DFT results

(101) surface of α-cristobalite SiO2 with 4.9 Q³ silanols/nm², band of the rock of CH3 bonded to N (the 2nd highest in wavenumber of 3 such; 3 modes per cell) at the reacting site after the step Ge-O-H* + Hf(NMe2)4 → Ge-O-Hf(NMe2)3* + HNMe2 (earlier: GeCl4 binds at O-H and loses Cl as HCl, then H2O replaces the grafted group's Cl with OH, releasing HCl (three times)), cell area 1.6 nm²; rev-vdW-DF2 (remark: not checked against measurements; the product may have lower forms); infrared intensity (per cell, field normal to the surface): 8.9 km/mol
a-InGaZnO4 with 6.9 surface OH sites per nm², band of the antisymmetric Hf-Cl stretch of Cl bonded to Hf (one mode per cell) at the reacting site after the step O-H* + O-HfCl3* → (O)2HfCl2* + HCl (earlier: HfCl4 binds at O-H and loses Cl as HCl), cell area 1.2 nm²; DFT-PBEsol (remark: not checked against measurements; one small patch, and a learned potential made the glass; the product may have lower forms); infrared intensity (per cell, field normal to the surface): 34 km/mol
(2×1)-reconstructed Si(100) surface with each dimer atom capped by a single H, band of the bend of SiH bonded to three Si (mixed with the symmetric Si-C stretch of CH3 bonded to Si; 2 modes per cell) at the reacting site after the step Si-H* + SiMe3Cl → Si-SiMe3* + HCl, cell area 1.2 nm²; DFT-PBEsol (remark: not checked against measurements; the product may have lower forms; rough, from few k-points); infrared intensity (per cell, summed over both in-plane directions): 430 km/mol
hydroxylated α-Al2O3(0001), with 15.3 bridging OH per nm², band of the O-H stretch of OH bonded to two Al (the lower in wavenumber of 2 such; one mode per cell) at the reacting site before the step O-H* + SiPh(OMe)3 → O-SiPh(OMe)2* + MeOH, 1.4 nm² cell; r2SCAN+rVV10 (remark: not checked against measurements); infrared intensity (per cell, field normal to the surface): 7.1 km/mol
p(2×2)-O on Ru(0001) at a quarter monolayer in hcp hollows, band of the antisymmetric Ru-C stretch of CH bonded to two C and Ru (mixed with the skeletal bend at CH bonded to two C and Ru; 2 modes per cell) at the reacting site after the step RuCp2 → Ru(C5H5)* + C5H5*, cell area 1.0 nm²; r2SCAN+rVV10 (remark: not checked against measurements; the product may have lower forms); infrared intensity (per cell, field normal to the surface): 0.2 km/mol
hydroxylated m-HfO2(-111) with 2.3 terminal and 2.3 bridging OH groups per nm², band of the rock of CH3 bonded to Si (the higher in wavenumber of 2 such; 3 modes per cell) at the reacting site after the step O-H* + SiMe3(NMe2) → O-SiMe3* + HNMe2, cell area 1.3 nm²; rev-vdW-DF2 (remark: not checked against measurements; the product may have lower forms); infrared intensity (per cell, field normal to the surface): 5.1 km/mol
β-Si3N4(0001) with 6.0 NH2 and 6.0 NH per nm², band of the symmetric N-H stretch of hydrogen-bonded NH2 bonded to Ru and Si (one mode per cell) at the reacting site after the step Ru(dmbd)(CO)3 → Ru(dmbd)(CO)2* + CO (dmbd = 2,3-dimethylbutadiene), 1.5 nm² cell; DFT-PBEsol (remark: not checked against measurements; the product may have lower forms); infrared intensity (per cell, field normal to the surface): 24 km/mol
Ir(111), with a quarter layer of O in fcc hollows (2×2), band of the antisymmetric deformation of CH3 bonded to C (mixed with the bend of CH bonded to two C and Ru; 2 modes per cell) at the reacting site after the step Ru(EtCp)2 → C14H17Ru* + H* (Ru(EtCp)2 dissociates at a C-H bond of an ethyl's CH3), 1.0 nm² cell; DFT-PBEsol (remark: not checked against measurements; the product may have lower forms); infrared intensity (per cell, field normal to the surface): 0.2 km/mol
pristine Mo(110) slab, band of the symmetric C-H stretch of CH3 bonded to O (one mode per cell) at the reacting site before the step OMe* + H* → MeOH (earlier: MeOH dissociates at a bond to H), cell area 1.1 nm²; DFT-PBEsol (remark: not checked against measurements); infrared intensity (per cell, field normal to the surface): 17 km/mol
Ge(111) with a full monolayer of H in on-top sites, band of the antisymmetric N-C stretch of CH3 bonded to N (3 modes per cell) at the reacting site after the step Ge-H* + Hf(NMe2)4 → Ge-Hf(NMe2)3* + HNMe2, cell area 1.2 nm²; r2SCAN+rVV10 (remark: not checked against measurements; the product may have lower forms); infrared intensity (per cell, field normal to the surface): 11 km/mol